Simulation summary

Q: What does PBEsol on rescaled r²SCAN geometries give for a freestanding 4 nm (110) film of rhodium aluminide (Pm3̄m, cubic) (19 atomic layers, 300 K, current along [1-10]) (remark: not checked against measurements)?
A: The ballistic Landauer conductance per width is 18.9 G₀/nm, the G_ballistic/A is 0.368 ×10¹⁵ S/m², the ballistic conductance per area normalized to the bulk value is 0.869 and the conductivity relative to bulk at the same constant relaxation time is 0.739.

Task: estimate the RPBE on rescaled r²SCAN geometries result for a freestanding 0.72 nm (100) film of copper (Fm3̄m, cubic) (4 atomic layers, with 7.8 H atoms/nm² adsorbed in an ordered layer on the top face, 300 K, current along [011]) (remark: not checked against measurements).
Answer: ballistic Landauer conductance per width 5.64 G₀/nm, G_ballistic/A 0.595 ×10¹⁵ S/m², ballistic conductance per area normalized to the bulk value 0.532, conductivity relative to bulk at the same constant relaxation time 0.343 and ballistic conductance normalised by that of the bare film for the same transport direction 0.528

Task: estimate the DFT-r2SCAN result for a freestanding 1.78 nm (101) film of tungsten disilicide (I4/mmm, tetragonal) (18 atomic layers, both faces Si-terminated and cut 0.99 Å above the next W layer, 300 K, current along [010]) (remark: not checked against measurements).
Answer: width-normalised ballistic conductance for a chemical potential shift of -0.2 eV 11.2 G₀/nm, width-normalised ballistic conductance for a chemical potential shift of -0.1 eV 10.1 G₀/nm, width-normalised ballistic conductance for a chemical potential shift of +0.1 eV 6.75 G₀/nm and width-normalised ballistic conductance for a chemical potential shift of +0.2 eV 5.81 G₀/nm

Task: estimate the DFT-r2SCAN result for a freestanding 1.18 nm (111) film of scandium trialuminide (Pm3̄m, cubic) (5 atomic layers, with 3.5 H atoms/nm² adsorbed in an ordered layer on the top face, 300 K, current along [10-1]) (remark: not checked against measurements).
Answer: ballistic Landauer conductance per width 4.97 G₀/nm, G_ballistic/A 0.327 ×10¹⁵ S/m², ballistic conductance per area normalized to the bulk value 0.572, conductivity relative to bulk at the same constant relaxation time 0.307 and ballistic conductance normalised by that of the bare film for the same transport direction 0.961

Q: What does DFT-r2SCAN give for a freestanding 0.19 nm (100) film of AlMo₃ (Pm3̄n, cubic) (1 atomic layer, both faces Al/Mo-terminated, 300 K, current along the more conductive in-plane <100> axis) (remark: not checked against measurements; magnetic here, unlike the bulk, perhaps spuriously; functionals differ widely on its moments)?
A: The ballistic Landauer conductance per width is 4.59 G₀/nm, the G_ballistic/A is 1.92 ×10¹⁵ S/m², the ballistic conductance per area normalized to the bulk value is 3.33, the conductivity relative to bulk at the same constant relaxation time is 6.97 and the relative contribution of the higher-conductance spin channel to the ballistic conductance is 50 %.

Task: estimate the PBEsol on rescaled r²SCAN geometries result for a free-standing 1.06 nm thick (110) film of IrAl (Pm-3m) (5 atomic layers, with 7.9 F atoms/nm² adsorbed in an ordered layer on the top face, 300 K, current along [1-10]) (remark: not checked against measurements).
Answer: ballistic Landauer conductance per width 5.00 G₀/nm, G_ballistic/A 0.367 ×10¹⁵ S/m², ballistic conductance per area normalized to the bulk value 1.14, conductivity relative to bulk at the same constant relaxation time 0.800 and ballistic conductance normalised by that of the bare film for the same transport direction 0.670

Q: What does RPBE on rescaled r²SCAN geometries give for a freestanding 0.32 nm (112̄0) film of palladium silicide (P6̄2m, hexagonal) (5 atomic layers, unlike faces with the top one Pd-terminated and cut 0.44 Å above the next Pd layer, 300 K, current along [1-100]) (remark: not checked against measurements)?
A: The width-normalised ballistic conductance for a chemical potential shift of -0.2 eV is 1.57 G₀/nm, the width-normalised ballistic conductance for a chemical potential shift of -0.1 eV is 1.49 G₀/nm, the width-normalised ballistic conductance for a chemical potential shift of +0.1 eV is 2.35 G₀/nm and the width-normalised ballistic conductance for a chemical potential shift of +0.2 eV is 2.55 G₀/nm.

Task: estimate the PBEsol + non-self-consistent spin-orbit coupling on rescaled r²SCAN geometries result for a freestanding 0.72 nm (0001) film of tantalum nitride (P6̄m2, hexagonal) (5 atomic layers, both faces Ta-terminated, with 6.7 N atoms/nm² adsorbed in an ordered layer on the top face, 300 K, current along [1-100]) (remark: not checked against measurements).
Answer: width-normalised ballistic conductance for a chemical potential shift of -0.2 eV 7.62 G₀/nm, width-normalised ballistic conductance for a chemical potential shift of -0.1 eV 7.24 G₀/nm, width-normalised ballistic conductance for a chemical potential shift of +0.1 eV 6.27 G₀/nm and width-normalised ballistic conductance for a chemical potential shift of +0.2 eV 6.10 G₀/nm